crystal & case & theory & remark & defect-induced increase in the s-electron population of the atom's sphere \\
\hline
amorphous In-Ga-Zn oxide (In:Ga:Zn = 1:3:2) & In atom (with a share of the trapped electrons; neighbours O at 2.20, 2.23, 2.25 and 2.27 Å; nearest metal Ga at 2.69 Å; 4.38 Å from the defect) at interstitial H (charge -1; as a hydroxyl; nearest metals Ga at 2.4 Å, Ga at 2.7 Å, Ga at 2.7 Å, Zn at 2.7 Å and Zn at 2.7 Å) & DFT (r2SCAN) & a learned potential made the glass; metals trap two of the electrons, and in HSE06 such forms are almost never as stable as charge +1; includes a lasting rearrangement of the glass & 0.09 \\